Computed values

Within r2SCAN+rVV10, an individual Re atom on the (111) surface of Pt is found to have a closest Pt separation at the diffusion saddle point (lowest-barrier hop) of 2.37 Å, a z$_{TS}$ − z$_{top}$(clean) for the lowest-barrier hop of 1.68 Å, a Bader charge at the saddle point of the lowest-barrier hop of 0.67 e and an absolute Hirshfeld spin moment of the adatom at the saddle point of the easiest hop of 2.54 Bohr magnetons.